Relaxed structures from a DFT study of the ligand transfer F* + Si(CH3)4 → CH3* + SiF(CH3)3, which hands CH3 to a top Hf atom (originally bonded to 5 F and 3 O) on fluorinated monoclinic HfO2(-111), with 18.3 F per nm²

They can include metastable forms and reference structures, such as a clean host or a free molecule. Learned potentials proposed many of the starting structures, and made any amorphous part.

A slab (C4F48H12Hf36O48Si), relaxed in r2SCAN+rVV10 with the first 48 atoms held:
149
Lattice="11.8704 0 0 -4.9449 11.0328 0 0 0 30" pbc="T T F"
F 9.338 1.95 6.002
F 3.736 5.632 6
F -1.868 9.308 6
F 6.496 1.331 6.55
F 0.893 5.012 6.549
F 7.156 8.689 6.55
F 2.478 2.904 6.79
F 8.741 6.584 6.793
F 3.136 10.257 6.793
F -0.059 2.375 6.91
F 6.208 6.051 6.912
F 0.603 9.726 6.913
F 7.902 3.656 7.112
F 2.297 7.333 7.113
F -3.308 11.009 7.113
F 10.588 0.273 7.436
F 4.982 3.952 7.436
F -0.624 7.63 7.437
O 4.238 0.622 7.831
Hf 9.644 2.478 7.787
O -1.368 4.301 7.831
Hf 4.039 6.155 7.787
O 4.898 7.978 7.832
Hf -1.566 9.832 7.787
Hf 6.326 0.195 8.047
Hf 0.721 3.875 8.045
Hf 6.986 7.552 8.046
Hf 3.796 2.488 8.232
Hf -1.809 6.166 8.234
Hf 4.457 9.844 8.233
F 8.348 0.873 8.5
F 2.743 4.551 8.499
F -2.862 8.229 8.502
Hf 0.484 0.349 8.714
Hf 6.749 4.027 8.713
Hf 1.143 7.705 8.713
F 1.806 2.053 8.871
O 5.873 2.157 8.941
F 8.072 5.729 8.873
O 0.267 5.835 8.941
F 2.467 9.407 8.875
O 6.533 9.512 8.942
O -0.677 2.062 9.205
O 5.588 5.74 9.205
O -0.017 9.419 9.206
O 8.494 3.226 9.455
O 2.889 6.904 9.455
O -2.716 10.583 9.456
O 3.812 2.914 10.17
O -1.795 6.591 10.172
O 4.471 10.267 10.173
O 6.602 0.201 10.479
O 0.995 3.881 10.476
O 7.262 7.557 10.481
O 0.211 0.25 10.816
O 6.476 3.928 10.816
O 0.871 7.607 10.815
Hf 5.504 1.972 11.089
Hf -0.101 5.649 11.087
Hf 6.164 9.328 11.091
O 4.21 0.419 11.265
Hf -0.294 2.311 11.295
O -1.394 4.096 11.269
Hf 5.973 5.988 11.299
O 4.872 7.774 11.272
Hf 0.368 9.666 11.298
O 9.63 1.683 11.532
Hf 8.529 3.469 11.514
O 4.026 5.362 11.535
Hf 2.925 7.148 11.513
O -1.579 9.039 11.538
Hf -2.68 10.825 11.514
Hf 8.343 0.131 11.718
Hf 2.738 3.808 11.712
Hf -2.869 7.485 11.718
O 1.758 1.854 11.983
O 8.026 5.527 11.988
O 2.422 9.206 11.99
O 7.243 1.901 12.331
O 1.638 5.581 12.33
O -3.965 9.257 12.335
O 4.43 2.862 12.637
O -1.176 6.538 12.638
O 5.093 10.22 12.642
O -0.269 2.543 13.351
O 6.002 6.225 13.353
O 0.401 9.916 13.351
O 2.656 0.062 13.605
O 8.916 3.723 13.606
O 3.309 7.401 13.608
F 0.177 0.045 13.949
O 2.365 3.621 13.85
F 6.435 3.722 13.942
O -3.243 7.29 13.858
F 0.828 7.41 13.929
O 3.027 10.976 13.861
Hf 1.489 1.761 14.081
Hf 7.754 5.429 14.089
Hf 2.15 9.113 14.087
F 5.493 1.218 14.315
F -0.11 4.882 14.301
F 6.155 8.567 14.318
Hf 4.441 3.28 14.575
Hf -1.16 6.955 14.57
Hf 5.108 10.637 14.58
Hf 7.517 1.895 14.771
Hf 1.914 5.575 14.755
Hf -3.689 9.244 14.768
O -1.601 8.828 14.927
O 9.607 1.471 14.977
Hf -1.411 3.297 15.035
O 4.005 5.149 14.965
Hf 4.853 6.974 15.038
Hf -0.752 10.654 15.034
F 3.24 1.834 15.382
F -2.351 5.5 15.379
F 3.91 9.181 15.379
F 0.338 2.121 15.691
F 6.601 5.798 15.695
F 0.983 9.463 15.687
F 8.313 3.386 15.909
F 2.715 7.058 15.907
F -2.87 10.718 15.918
F 5.772 2.863 16.015
F 0.2 6.514 15.99
F 6.439 10.214 16.018
F 1.759 4.421 16.245
F 7.352 0.748 16.26
F 8.016 8.095 16.254
F 4.541 0.187 16.802
F -1.09 3.829 16.817
F 5.164 7.5 16.823
H -0.987 8.051 17.429
H 2.121 8.489 17.894
C -1.201 8.378 18.45
H -1.467 9.437 18.414
H 0.798 5.82 18.581
H 1.574 10.006 18.615
H -2.073 7.819 18.796
C 1.792 8.956 18.825
Si 0.303 8.065 19.532
H 2.633 8.917 19.522
C 0.635 6.225 19.583
H -0.207 5.682 20.02
H 1.521 5.996 20.18
H -0.235 9.783 21.245
C -0.055 8.705 21.254
H -0.94 8.225 21.679
H 0.782 8.515 21.93
